| compound | system | method | remark | infrared intensity (per cell, field normal to the surface) [km/mol] |
|---|---|---|---|---|
| low-cristobalite SiO2(101) (single-silanol coverage: 4.9 nm⁻²) | band of the Si-O stretch of O bonded to Hf and Si (mixed with the Hf-O stretch of O bonded to Hf and Si; one mode per cell) at the reacting site after the step O-HfCl(OH)2* + H2O → O-Hf(OH)3* + HCl (earlier: HfCl4 binds at O-H and loses Cl as HCl, then H2O replaces the grafted group's Cl with OH, releasing HCl (twice)), 1.6 nm² per periodic cell | r²SCAN+rVV10 | not checked against measurements; the product may have lower forms | 350 |